When the etch step (*O)2SiF2 + CF3(g) → (*O)SiF2(CF3) + *O• (CF3• breaking the Si-O back bond, from the Si side) on amorphous SiO2 with 4.1 F per nm² (at a site with one Si that starts bonded to F at 1.56, F at 1.58, O at 1.60 and O at 1.61 Å, whose 1.61 Å bond breaks, 1.45 nm² cell) is calculated with r²SCAN+rVV10 (remark: not checked against measurements; one patch of a glass that a learned potential made; one site of one small amorphous model; the surface is metastable, as it has a lower form), the pre-reaction adsorption energy (negative = favorable) is -0.19 eV, the E(product) − E(separated reactants) is 2.47 eV and the net energy change from non-interacting reactants to product at the preferred site among those tested is 2.39 eV.